tetragonal SrRu2SiP (I4mm)
functional: HSE06 hybrid DFT
calculated band gap: 0.00 eV

Mg5ZnO6 (R32), +1% biaxial strain in the (0001) plane
functional: r2SCAN meta-GGA
strain-induced change in total energy: 1.646 meV atom⁻¹
mean in-plane stress (negative in compression): 2.529 GPa